Computed values

compound & system & functional & remark & F-Si distance in the transition state (breaking bond) [Å] & magnitude of the transition state's imaginary frequency (rigid slab) [cm-1] & net Bader charge on the adsorbate in the transition state [e] & zero-point correction to the forward barrier [eV] \\
\hline
the reaction SiF4* → SiF3* + F* on Si-terminated Mo3Si(110) precovered with 14.8 Si per nm² & 1.35 nm² cell & rev-vdW-DF2 & the layer has a lower arrangement that the search missed & 1.87 & 110 & -0.67 & -0.05 \\